According to HISS+SOC, the (11-20) surface plane of hexagonal Ga2Au2HfBa (P-6m2) (8.9 Å film) (remark: doubtful: it includes the strain energy of another functional's geometry) has a specific surface energy of 1.33 J/m^2.
According to hybrid DFT (HSE06), a neutral Ba vacancy (12-fold site) in Ba4Nb3O10 (I4/mmm) (34-atom cell, from the pure elements) (remark: doubtful: it includes the strain energy of another functional's geometry) has an energy of formation of 2.35 eV.
According to SevenNet-0 (machine-learned potential), monoclinic SnTi2Ca2O8 (C2/m) (remark: without LO-TO splitting) has a highest Γ-point phonon frequency of 642 cm⁻¹.
According to HISS, the (10-10) surface plane of hexagonal Fe3Zr2Si (P6_3/mmc) (8.5 Å film) has a net magnetic moment μ of 1.13 μB per atom.